(110) MgF2 surface, reaction Mg* + F* + H(Me2amd)(g) → Mg(Me2amd)* + HF(g) (Me2amd = N,N'-dimethylacetamidinate) at a top Mg atom (originally bonded to 5 F), 1.58 nm² supercell by HSE06-D3(BJ)//r2SCAN+rVV10 (remark: not checked against measurements) => ΔE of ligand uptake 0.29 eV
aqueous reaction in which F⁻ breaks the Ge-Ge bond of the Ge model cluster Ge(GeH3)(OH)2-GeH3, etchant 1 mol dm⁻³, 1 additional explicit solvent water, associative mechanism by ωB97M-V/SMD//B3LYP-D4 (remark: this method missed its lab check; with so few waters the separated reactants lie too high, so the etchant seems too reactive) => electronic energy of the post-reactive complex measured from the reactants at infinite separation -53.5 kJ mol⁻¹
H-Ge(110) surface with each top Ge atom singly terminated, etch step (*Ge)(*GeH)2Ge• + Br2(g) → (*Ge)(*GeH)2GeBr + Br(g) (the dangling bond taking Br from Br2), cell area 1.36 nm² by HSE06-D3(BJ)//r2SCAN+rVV10 (remark: not checked against measurements; its electronic state is in doubt; without the halogen atom's spin-orbit coupling) => reaction energy from separated reactants to adsorbed products -1.64 eV
adsorbed Si3H8 reacting with adsorbed F to give adsorbed SiH3SiH2SiH2 plus adsorbed HF on the ZrSi2(021) surface (axes c < a < b) terminated by Si by harmonic transition-state theory on optB88-vdW//rev-vdW-DF2 (remark: the same calculation in rev-vdW-DF2 missed its lab check on barriers; an adsorbed state has a lower form, perhaps behind a barrier; a pose with a barely broken bond is lower; the path may rise further; a lower path, on which other bonds change too, may exist; only an estimate, as no saddle converged) => log10 of the forward rate constant in s⁻¹ at 200 °C, per site at unit coverages 3.8, log10 of the forward rate constant in s⁻¹ at 300 °C, per site at unit coverages 5.4, log10 of the forward rate constant in s⁻¹ at 400 °C, per site at unit coverages 6.6
C2H5 on I-precovered Rh(111) (5.0 I/nm²), supercell area of 1.01 nm² by rev-vdW-DF2 (remark: this method missed its lab check on clean surfaces) => ΔE_f [CH4(g)/H2(g) reference] 1.52 eV, shift in adsorption energy vs. the clean surface (positive if weaker) 0.57 eV
Cu2Al3 in #164, unsupported Ø 1.09 nm nanowire with [0001] axial orientation, made, periodic Al19Cu13 cell of 32 atoms, current parallel to the wire, at 300 K by PBEsol on rescaled r2SCAN geometries (remark: not checked against measurements) => ballistic electrical conductance for a chemical potential shift of -0.2 eV 6.67 G₀, ballistic electrical conductance for a chemical potential shift of -0.1 eV 6.87 G₀, ballistic electrical conductance for a chemical potential shift of +0.1 eV 7.97 G₀, ballistic electrical conductance for a chemical potential shift of +0.2 eV 7.54 G₀
the reaction Hf(CH3O)* + H* → Hf* + CH3OH* on Hf/N-terminated HfN(100) by optB88-vdW//rev-vdW-DF2 (remark: this method puts whole depositions too far uphill) => ΔE_rxn (species adsorbed separately) 2.33 eV
Ti-doped 3C-SiC (F-43m) with 3.12% of the Si sites substituted (1.5×10²¹ cm⁻³), periodically repeated neutral dopants, lattice constants fixed at the undoped r2SCAN values, no SOC by LAK on r2SCAN geometries (remark: not checked against measurements) => ratio of doped to pristine conduction band velocity where E_F would lie with one electron per dopant, corrected for the array's zone folding 0.87, unfolded CB spectral weight at E_F assuming 1 e⁻ per dopant 83 %, Ti character of the CB (at E_F for 1 e⁻ per dopant) 20 %, pre-doping CB weight on the replaced atom at E_F for 1 e⁻ per dopant 2.3 %
reaction step from WBr5* and AlH2* to WBr4* and AlH2Br* on the W(110) facet by harmonic transition-state theory on rev-vdW-DF2 (remark: this method missed its lab check on barriers; the path may rise further; a much lower path may exist; only an estimate, as no saddle converged; further bonds break past the saddle) => log10 of the forward rate constant in s⁻¹ at 200 °C, per site at unit coverages -26.4, log10 of the forward rate constant in s⁻¹ at 300 °C, per site at unit coverages -19.5, log10 of the forward rate constant in s⁻¹ at 400 °C, per site at unit coverages -14.7, common logarithm of the rate constant of the back reaction in s⁻¹ per site, at 300 °C and unit coverages -27.8
clean InN(000-1)-2×2 with In adatoms, reaction AlCl3(g) → AlCl2* + Cl* (dissociative adsorption; AlCl2 goes to the N rest atom and Cl to the In adatom) at an adatom and the nearest rest atom (bare In and bare N), 1.30 nm² cell by HSE06-D3(BJ)//r2SCAN+rVV10 (remark: r2SCAN+rVV10 missed its lab check on barriers; the saddle may be that of another motion) => activation energy from the adsorbed state 0.66 eV, E_TS − E(separated reactants) -4.19 eV, reverse barrier height E_b,rev 0.82 eV
the aqueous cleavage of the Ga-O bond of Ga(OH)2(H2O)-OSi(OH)3 (a cluster model of a silicate of Ga) by F⁻, 3 further explicit waters, etchant at 1 mol/L, an alternative to the lowest path found, a path on which the metal first binds the new group by ωB97M-V/C-PCM//B3LYP-D4 (remark: this method missed its lab check; the metal has fewer neighbors than in many solids, so may react far more easily than its film; the metal may hold too few waters; ωB97M-V's barriers on metals are below measured ones; forms with a further bridge, which can be much lower, were left out) => Gibbs free energy of activation ΔG‡ at 25 °C for the greatest climb from the reactants or any previously reached minimum 53.6 kJ mol⁻¹
TS1 for Ge-O bond breaking between Ge(OGeH3)2(OH) and OGeH3 in a GeO2 cluster model, by aqueous H2O2 with its O-O bond kept, 3 further explicit waters, etchant at 1 mol/L, associative path; at this point: Ge-O forms and 2 H transfers by B3LYP-D4/C-PCM => Ge–O(leaving group) distance 1.824 Å, modulus of the imaginary frequency ω_i 617 cm-1, interatomic distance r(Ge-O) for the developing bond 2.021 Å, entering group–reaction centre–leaving group angle 84 °
monoclinic ZrO2, Co substituting for Zr (Co_Zr), charge -1, spin 2, about C1 symmetry, nucleus: O with 1 Co at 2.01 Å and 2 Zr at 2.03 to 2.04 Å, 2.01 Å from the atom with the most spin by r2SCAN on HSE06 geometries => electric quadrupole interaction constant eQV_zz/h of O-17 -1.81 MHz, Voronoi atomic spin population ρ 0.149 electrons
an As vacancy near the interface of pseudomorphic Al0.25Ga0.75As on GaAs(001), 7.8 Å into the Al0.25Ga0.75As from interface 2, at a site bonded to 1 Al + 3 Ga by DFT (r2SCAN) (remark: one site in one model; one charge is only metastable; the same calculation in HSE06 missed its lab check) => E(+3/+2) − E_V, with E_V of GaAs -0.23 eV, E(+3/+1) − E_V, with E_V of GaAs -0.35 eV, E(+2/+1) − E_V, with E_V of GaAs -0.47 eV
InSb in #216, cleavage fracture on (111) planes, split across an interplanar gap of 2.84 Å, exposing indium on one face and antimony on the opposite face by DFT (r2SCAN) => maximum local magnetic moment at a rigid opening of 1.9 Å 0.12 μB, maximum local magnetic moment at a rigid opening of 2.6 Å 0.17 μB, maximum local magnetic moment at a rigid opening of 3.6 Å 0.18 μB
α-Al2O3 in #167, Zr–Ca complex (Zr_Al–Ca_Al), charge +1, spin 1/2, about C1 symmetry, nucleus: Zr with 6 O at 2.01 to 2.09 Å, part of the defect, 5.37 Å from the atom with the most spin by PBEsol on HSE06 geometries (remark: the isotropic part lacks core polarization) => ⁹¹Zr dipolar hyperfine term T (A∥ = a_iso + 2T) -0.06 MHz